Computed values

compound; symmetry; system; theory; result
Li₂Ag₄In₃ (001) surface; #12; slab: large; the study of adsorption in BEEF-vdW (on RPBE's structures); spread of the adsorption energy of Cl over BEEF-vdW's ensemble 0.14 eV
AuZn3; P63/mmc; (10-10) surface, slab: large; the study of adsorption in BEEF-vdW (on RPBE's structures); "spread of the adsorption energy of Cl over BEEF-vdW's ensemble 0.15 eV; spread of the adsorption energy of OH over BEEF-vdW's ensemble 0.20 eV; spread of the adsorption energy of Cl less that of OH over BEEF-vdW's ensemble 0.10 eV"
Mg₇In₄ (112) surface; #12; slab: large; the study of adsorption in BEEF-vdW (on RPBE's structures); spread of the adsorption energy of Cl over BEEF-vdW's ensemble 0.25 eV